Within r²SCAN+rVV10//rev-vdW-DF2, CCC* dissociation into C2* and C* on Ru(0001) (remark: the same calculation in rev-vdW-DF2 missed its lab check; only an estimate, as no saddle converged) is found to have an activation energy (Ea) relative to the adsorbed reactant state of 1.34 eV.
Within HSE06-D3(BJ)//r²SCAN+rVV10, the etch step (*Si)2SiF2 + HF(g) + H2O(g) → (*Si)SiF3 + *SiH + H2O(g) (HF breaking the Si-Si back bond, with H2O as the proton's relay; once the site has reacted with 1 HF) on Si(100)-(2×1) slab fully H-capped at the dimers, one H per dimer atom (in-plane supercell area: 1.18 nm2) (remark: not checked against measurements) is found to have a total binding energy of the two co-adsorbed molecules before reaction (negative if bound) of -0.73 eV, a reaction energy ΔE = E(separated products) − E(separated reactants) of -1.06 eV, a ΔE_rxn (separated reactants → adsorbed products, before desorption) of -1.15 eV and a desorption energy (E_des) of the gas-phase product of 0.09 eV.
Within optB88-vdW//rev-vdW-DF2, the surface reaction SiCH3* → CH3* + Si* on the Si-terminated Mo3Si(110) surface (remark: not checked against measurements) is found to have a reaction energy with each species adsorbed separately of 0.17 eV.
An inhibitor layer of 1-octanethiol (bound by OctSH + NH2* → C8H17S* + NH3) on a-Si3N4 slab terminated by NH2 (4.3 nm⁻²) and NH (4.3 nm⁻²) (1.16 nm² periodic slab model) was studied in ωB97M-V//r²SCAN+rVV10 (remark: r2SCAN+rVV10 missed its lab check on layers' densities and losses; one patch of a glass that a learned potential made; the slab has a lower form; this layer may not form), where its saturated surface coverage, with filling stopped when sites run out or the energy gain per further molecule is more than 0.6 eV below that of the first equals 3.4 molecules per nm².
Within HSE06 (partly with r²SCAN force constants) + T-matrix and Boltzmann transport, a vacancy on Zn's site in ZnInGaO4 [R3m] (ordered model, charge -2, no free-carrier scattering, averaged over directions) (remark: the same calculation in r2SCAN missed its lab check on dopants that give free carriers; the defect's scattering is probably a little low; the real, disordered material conducts heat much less well; a lower structure may have been missed; this charge state may not be the stable one) is found to have a κL at room temperature with 1 × 10¹⁷ defects/cm³ of 25.4 W/m-K, a κ_lat(300 K) at a defect concentration of 1×10¹⁸ cm⁻³ of 25.3 W/m-K, a κL at room temperature with 1 × 10¹⁹ defects/cm³ of 24.3 W/m-K, a lattice thermal conductivity at room temperature for a defect concentration of 1 × 10²⁰ cm⁻³ of 19.0 W/m-K and a κL at room temperature with 1 × 10²¹ defects/cm³ of 9.72 W/m-K.
the reactant adduct of the vapor-phase abstraction step MoOF4 + SiCl3 → MoOF3 + SiCl3F (multiplicity = 2) was studied in r²SCAN-D4//ωB97X-D3(BJ) (remark: not checked against measurements), where its enthalpy at 298 K with respect to the infinitely separated reactants equals -19.9 kJ mol⁻¹.
CH3CH2CH3* on Mo(321) was studied in rev-vdW-DF2, where its ΔZPE_ads equals 0 eV, its net QTAIM charge on the adsorbate equals -0.05 e, its work function shift on adsorption at 1 adsorbate per 1.11 nm² equals -0.77 eV and its highest adsorbate normal-mode frequency (harmonic approximation) equals 3004 cm^-1.
Within r²SCAN+rVV10//rev-vdW-DF2, hydrogen transfer from adsorbed CHNH to the Si-terminated (10-11) surface of hexagonal MoSi2 to form adsorbed CNH (remark: the same calculation in rev-vdW-DF2 missed its lab check) is found to have an activation energy (Ea) relative to the adsorbed reactant state of 1.47 eV.
A Mo atom (in C4MoO4; bonded to 4 C, and to 3 Ir of the surface) of reacted Mo(CO)6 (split into C4MoO4 (on Ir) and 2 × CO (on Ir)) on bare Ir(111) surface (adsorption density 0.98 nm⁻²) was studied in PBEsol ΔSCF on r²SCAN+rVV10 geometries (remark: not checked against measurements; other products may be lower; less sure for a transition metal in a compound), where its Mo 3d5/2 chemical shift ΔEB referenced to Mo with 6 C neighbours in hexacarbonylmolybdenum vapour after adding the work function of the surface without the adsorbate equals -1.66 eV.
Within HSE06 (partly with r²SCAN force constants) + T-matrix and Boltzmann transport, interstitial B in 3C-SiC [F-43m] (charge +3, no free-carrier scattering) (remark: the same calculation in r2SCAN missed its lab check on dopants that give free carriers; the defect's scattering is probably a little low; may not be converged in the phonon mesh) is found to have a defect density required to reduce the lattice thermal conductivity by 10% at room temperature of 1.3e+19 cm⁻³ and a defect density required to reduce the lattice thermal conductivity by 50% at room temperature of 3.9e+20 cm⁻³.
the Mo-terminated A15 Mo3Si(001) / 4 atomic planes of hcp Ru(0001) / Mo-terminated A15 Mo3Si(001) junction (listed from the bottom up, matched at 4:15:4 surface cells, strained by up to 1.4%, each crystal's close-packed rows turned from the last one's by 14° then 14°) was studied in r²SCAN (remark: an idealized interface), where its net Q_Bader/A of the bottom Mo3Si equals 2.3 e/nm², its Bader charge per area on the Ru (positive = electron loss) equals -4.6 e/nm² and its Bader net charge per unit area, upper Mo3Si equals 2.3 e/nm².
gaseous CF3OCHF2 (name: difluoromethyl trifluoromethyl ether) was studied in PBE0-D3(BJ)//ωB97X-D3(BJ) (remark: the ion is at best metastable), where its AIE equals 12.39 eV.
An F atom (bonded to Zr of the surface) of reacted XeF2 (split into Xe (on Zr) and 2 × F (on Zr)) on clean (-111) face of ZrO2 in the monoclinic phase (adsorption density 0.75 nm⁻²) was studied in r²SCAN on r²SCAN+rVV10 geometries (remark: other products may be lower), where its Bader charge on F in the ground state equals -0.69 e, its QTAIM charge of F in the presence of the core hole, including the hole's charge equals 0.03 e and its change in adsorbate Bader electron population from the ground state to the core-hole state (overestimates electron transfer) equals 0.28.
Within optB88-vdW//rev-vdW-DF2, cleavage of fluorine from surface-bound SiF2N(CH3)2, with SiFN(CH3)2 and F both staying adsorbed, on TaSi2(10-12) terminated by silicon (remark: not checked against measurements) is found to have a reaction energy with each species adsorbed separately of 0.64 eV.
The reaction Ru(EtCp)2 → Ru(EtCp)* + EtCp* (Ru(EtCp)2 = bis(ethylcyclopentadienyl)ruthenium) at a full inhibitor layer of acetic acid (bound by AcOH → C2H3O2* + ½ H2; 6.8 per nm²) on bare Co(0001) (1.47 nm² cell, gas at 10 Pa) was studied in transition-state theory on r²SCAN+rVV10 (remark: not checked against measurements; a structure isn't fully relaxed; a surface atom is drawn up, over an unknown barrier; from a constrained structure, not a true saddle; with estimated vibrations), where its log10(A / s⁻¹) for the reaction from the adsorbed state at 250 °C equals 13.1 and its log10 of the surface reaction rate constant relative to the adsorbed state, k in s⁻¹, T = 250 °C equals -37.3.
The etch step (*NH)2(*O)SiF + HF(g) → (*NH)(*O)SiF2···*NH2 (HF adding across the Si-N back bond; NH in place of two of the site's O neighbours) on hydroxylated α-cristobalite SiO2(101) surface with a single-silanol density of 4.9 OH/nm² (in-plane supercell area: 1.63 nm2) was studied in rev-vdW-DF2//r²SCAN+rVV10 (remark: not checked against measurements), where its adsorption energy of the reactant in the initial state, negative when bound equals -0.55 eV, its reaction energy with the separated reactants as the zero of energy equals -0.34 eV and its reaction energy from the separated reactants to the product, at the best site found equals -0.41 eV.
An O atom (neighbours Ga at 1.90 Å (which has 3 O), Ga at 1.90 Å (4 O), In at 2.18 Å (5 O), In at 2.53 Å (6 O); 3.23 Å from the defect) at an O vacancy holding one H (charge 0; as H on metal; the missing O was bonded to 1 Ga and 3 Zn; nearest metals Zn at 1.7 Å, Ga at 1.8 Å, Zn at 2.0 Å, In at 3.2 Å and Ga at 3.5 Å) in amorphous phase of In-Ga-Zn-O with 3:2:1 cation stoichiometry was studied in LAK on r²SCAN geometries (remark: not checked against measurements; a learned potential made the glass; this form is never the stable one in HSE06), where its ¹⁷O isotropic hfcc equals -38.8 MHz, its smallest-magnitude principal value of the ¹⁷O hyperfine tensor equals -26.6 MHz, its principal value of A(¹⁷O) with the second-largest magnitude equals -26.8 MHz and its ¹⁷O HFC tensor principal value of greatest magnitude equals -63.0 MHz.
the gas-phase dissociative electron attachment e⁻ + Mo(O)Et → MoEt⁻ + O was studied in PBE0-D3(BJ)//ωB97X-D3(BJ) (remark: not checked against measurements), where its 0 K thermochemical threshold energy equals 5.52 eV.
Within r²SCAN+rVV10, the reaction Hf-O + HBr → Hf-Br + H-O of one molecule with one Hf-O bond in HfO2 (amorphous) (at one 2.17 Å bond picked for a low transition state, with the attacked Hf bonded to 7 O, and the leaving O to 4 Hf at angles of 101°, 106° and 130° to the bond, in the product) (remark: a learned potential made the glass; other bonds change too; the molecule splits at another bond first; the attacked bond doesn't fully break) is found to have a separation between the Hf under attack and the departing O of 2.10 angstrom, an internuclear distance r between the attacked hafnium and the bromine of the attacking molecule of 2.88 angstrom, a distance between the Br of the molecule and the transferred H of 2.54 angstrom and a leaving O–transferred H separation of 1.00 angstrom.
Within PBE0-D3(BJ)//ωB97X-D3(BJ), the gas-phase dissociative electron attachment e⁻ + PCl2(NEtMe) → PCl2⁻ + NEtMe (remark: not checked against measurements) is found to have a 0 K thermochemical threshold energy of 1.46 eV.
Within r²SCAN, Mn impurity at the Σ5 (310)[001] symmetric tilt grain boundary in face-centered cubic Rh (area per solute atom of 0.91 nm²) (remark: only its sign was checked against measurements) is found to have a Rice-Wang change in work of separation per solute atom, solute left in its as-cleaved position (negative if embrittling) of -0.12 eV and a ΔW_sep per unit area, no solute redistribution after cleavage of -0.02 J/m^2.
the gas-phase dissociative ionization e⁻ + RhCp(NMe3) → RhCp + NMe3⁺ + 2 e⁻ was studied in B2GP-PLYP-D3(BJ)//ωB97X-D3(BJ) (remark: not checked against measurements), where its 0 K thermochemical threshold energy equals 8.97 eV.
Within r²SCAN, interstitial Mo in amorphous SiBCN containing 8% H (net charge +1, mean of the cells) (remark: the glass is a bond-switching model; an electronic state is unsure) is found to have a Mo Bader charge, transition-state configuration of migration of 1.09 e, a total magnetisation at the diffusion saddle point of 2.3 Bohr magnetons, a nearest-neighbour distance of Mo at the migration saddle point of 1.92 angstrom and a strain energy of the glass at the transition state of migration of 2.26 eV.
Within LAK on r²SCAN geometries, an O atom (neighbours In at 2.17 Å (which has 4 O), In at 2.18 Å (6 O), In at 2.21 Å (6 O), In at 2.39 Å (6 O); 3.0 Å from the defect) at an O vacancy (charge +1; the missing O was bonded to 3 In; nearest metals In at 2.0 Å, In at 2.2 Å, In at 2.3 Å, In at 3.1 Å and In at 3.6 Å) in amorphous phase of In-Ga-Zn-O with 10:1:1 cation stoichiometry (remark: a learned potential made the glass; it may ionize in a larger cell; this form is never the stable one in HSE06) is found to have a site-projected s spin magnetisation (PAW sphere) of 0.005 electrons and a p component of the local spin magnetization in the PAW sphere of 0.041 electrons.
Within transition-state theory on PBEsol, one Mo atom coadsorbed with 0.25 monolayer of N on Cu(100) (remark: not checked against measurements; the adatom is metastable, as it's lower once it enters or rearranges the surface; the added element's arrangement is assumed; the prefactor is assumed, and may be tenfold off) is found to have a single-path hopping rate in the most favorable direction at 25 °C of 1.8e-11 s⁻¹, a single-path hopping rate in the most favorable direction at 100 °C of 1.2e-06 s⁻¹, a single-path hopping rate in the most favorable direction at 250 °C of 0.41 s⁻¹ and a single-path hopping rate in the most favorable direction at 400 °C of 520 s⁻¹.
the fcc Ir(111)/bcc Ta(110)/fcc Ir(111) sandwich with 4 atomic layers of Ta (stacking sequence from the bottom, 6:5:6 surface-cell match, coherency strain at most 0.9%, relative azimuthal rotation of close-packed rows between neighbours 19° then 19°, twin relationship between the leads) was studied in r²SCAN (remark: an idealized interface), where its areal Bader charge density of the bottom Ir equals -6.7 e/nm², its Bader charge per area on the Ta (positive = electron loss) equals 13.4 e/nm² and its σ_Bader(Ir, top) equals -6.7 e/nm².
Pt3Zr5 [P63/mcm] (geometry optimized at the r²SCAN level) was studied in PBEsol + Boltzmann transport with a constant mean free path (remark: not checked against measurements), where its three-axis average of the transverse orbital MR at a field-mean free path product of 100 T nm equals 5.1 %, its three-axis average of the transverse orbital MR at a field-mean free path product of 1000 T nm equals 85 %, its longitudinal orbital MR ratio [ρ(B) − ρ(0)]/ρ(0) at Bℓ = 100 T nm, three-axis mean equals 2.5 % and its longitudinal orbital MR ratio [ρ(B) − ρ(0)]/ρ(0) at Bℓ = 1000 T nm, three-axis mean equals 28 %.
Within PBE0-D3(BJ)//ωB97X-D3(BJ), CF3CH2CH3 → CH3CH2CF2 + F (gas phase) (parent molecule: 1,1,1-trifluoropropane) (remark: not checked against measurements) is found to have an energy required to break the bond at T = 0 K of 5.28 eV.
Within r²SCAN, F at the P position (FP) in zinc-blende gallium phosphide [F-43m] (charge-neutral defect, F relaxed from the lattice site to an interstitial-like position next to a vacancy) is found to have a F displacement from the ideal lattice site of 1.12 angstrom.
Within optB88-vdW//rev-vdW-DF2, the reaction Ta((CH3)3CNH)(NH)* → Ta(NH)* + (CH3)3CNH* on N-terminated ε-TaN(10-11) (remark: this method puts whole depositions too far uphill) is found to have a reaction energy with each species adsorbed separately of -0.02 eV.
Within transition-state theory on optB88-vdW//r²SCAN+rVV10, the reaction HfCl4 → HfCl3* + Cl* at a full inhibitor layer of butanethiol (bound by BuSH → C4H9S* + H*; 5.1 per nm²) on clean C54-TiSi2(001) (at a gas pressure of 10 Pa, in a 1.57 nm² simulation cell) (remark: not checked against measurements; an unconfirmed saddle; other bonds change too; the inhibitors move aside, over an unknown barrier; the product can fall back, so it assumes a further step that takes 1 s; the slab has a lower form; with estimated vibrations) is found to have a log10 of net reaction events per site per second at 150 °C, disregarding competing reactions of -30.0, a log10 of net reaction events per site per second at 250 °C, disregarding competing reactions of -26.9 and a log10 of net reaction events per site per second at 350 °C, disregarding competing reactions of -24.8.
Within optB88-vdW//rev-vdW-DF2, the elementary step RhCl(CO)2* + AlH3* → AlH3Cl* + Rh(CO)2* on Al/Rh-terminated RhAl(110) (remark: the same calculation in rev-vdW-DF2 missed its lab check; further bonds break past the saddle) is found to have a transition-state energy relative to the separately adsorbed reactants of 0.60 eV.